DFT results

| Formula | Symmetry | Method | Average volume per atom [Å^3/atom] |
|---|---|---|---|
| Sr4Al5Cd | Amm2 | HSE06 | 30 |